Computed values

- Sc₂SbS (space group R3̄m, rhombohedral): HSE06 lowest Γ-point phonon frequency excluding acoustic modes (imaginary reported as negative) 171.1 1/cm
- Pb₈S₅Se₃ (space group Cm, monoclinic), Cm order with 42% unlike pairs: PET-OMat-S (machine-learned potential) lowest Γ-point phonon frequency excluding acoustic modes (imaginary reported as negative) 21.63 1/cm
- LiAlS2 (space group R-3m): PBEsol+U lowest Γ-point phonon frequency excluding acoustic modes (imaginary reported as negative) -155.2 1/cm
- ZrFeRhIn (space group F4̄3m, cubic): MACE-MPA-0 (machine-learned potential) lowest Γ-point phonon frequency excluding acoustic modes (imaginary reported as negative) 154.4 1/cm
- MnRuGe (space group P63/mmc): SevenNet-l3i5 (machine-learned potential) lowest Γ-point phonon frequency excluding acoustic modes (imaginary reported as negative) -69.09 1/cm
- Ti₆PtAl₂ (space group P6̄2m, hexagonal): MACE-MPA-0 (machine-learned potential) lowest Γ-point phonon frequency excluding acoustic modes (imaginary reported as negative) 96.95 1/cm
- TaCoGa₂ (space group Cmcm, orthorhombic): HSE06 lowest Γ-point phonon frequency excluding acoustic modes (imaginary reported as negative) 98.56 1/cm
- Nb5WCo4 (space group P4/mmm): PBEsol lowest Γ-point phonon frequency excluding acoustic modes (imaginary reported as negative) 34.60 1/cm
- CsScH₂P₂O₈ (space group P2₁/c, monoclinic), +3% uniaxial strain along [100]: PBEsol lowest Γ-point phonon frequency excluding acoustic modes (imaginary reported as negative) 32.60 1/cm, average ε∞ 2.915, orientationally averaged refractive index in the long-wavelength limit 1.707
- Pd₃Pb₄ (space group C2/m, monoclinic): SevenNet-0 (machine-learned potential) lowest Γ-point phonon frequency excluding acoustic modes (imaginary reported as negative) 40.09 1/cm
- Ti2Br5F (space group Amm2): rVV10 lowest Γ-point phonon frequency excluding acoustic modes (imaginary reported as negative) 45.41 1/cm
- AuSnSb (space group P2₁3, cubic): PET-MAD-S 1.6 (machine-learned potential) lowest Γ-point phonon frequency excluding acoustic modes (imaginary reported as negative) 46.80 1/cm
- KP3O8 (space group C2/m): MACE-MPA-0 (machine-learned potential) lowest Γ-point phonon frequency excluding acoustic modes (imaginary reported as negative) -46.12 1/cm
- Rh2Ni4In7Sn (space group Pm): PET-OMat-S (machine-learned potential) lowest Γ-point phonon frequency excluding acoustic modes (imaginary reported as negative) 53.90 1/cm
- Co3PtCu4 (space group P2/m): PET-OMat-S (machine-learned potential) lowest Γ-point phonon frequency excluding acoustic modes (imaginary reported as negative) 94.71 1/cm
- BaTa2Sb2O11 (space group Cm): SevenNet-0 (machine-learned potential) lowest Γ-point phonon frequency excluding acoustic modes (imaginary reported as negative) -50.48 1/cm
- Sr₂PdH₄ (space group I4/mmm, tetragonal): PBEsol lowest Γ-point phonon frequency excluding acoustic modes (imaginary reported as negative) 92.38 1/cm
- Pd₅Li (space group Cmmm, orthorhombic): PET-OMat-S (machine-learned potential) lowest Γ-point phonon frequency excluding acoustic modes (imaginary reported as negative) 110.0 1/cm
- LuAgSe₂ (space group P4̄2₁m, tetragonal): r2SCAN lowest Γ-point phonon frequency excluding acoustic modes (imaginary reported as negative) 37.79 1/cm
- Ge₃Sn₃C₄ (space group R3m, rhombohedral): SevenNet-l3i5 (machine-learned potential) (remark: doubtful: it relaxed to a cell whose proportions differ from the given one's by over 8%) lowest Γ-point phonon frequency excluding acoustic modes (imaginary reported as negative) -43.53 1/cm
- Mn₃Co₂ (space group C2/c, monoclinic): MACE-MPA-0 (machine-learned potential) lowest Γ-point phonon frequency excluding acoustic modes (imaginary reported as negative) 104.2 1/cm
- GaAl₃P₄ (space group Pmm2, orthorhombic): PBEsol lowest Γ-point phonon frequency excluding acoustic modes (imaginary reported as negative) 99.49 1/cm, average ε∞ 8.886, orientationally averaged refractive index in the long-wavelength limit 2.981
- TiSi₂C₃ (space group Cmc2₁, orthorhombic): PET-OMat-S (machine-learned potential) lowest Γ-point phonon frequency excluding acoustic modes (imaginary reported as negative) 116.7 1/cm
- C6H12N2Te4 (space group P-1): rVV10 lowest Γ-point phonon frequency excluding acoustic modes (imaginary reported as negative) 44.02 1/cm, lowest photon energy hν with α ≥ 10 μm⁻¹ 1.366 eV, optical reflectance for 589 nm light 31.08 %, real part of the complex refractive index at 589 nm 2.680, k at 589 nm 1.419, real part of the complex refractive index at 193 nm 1.529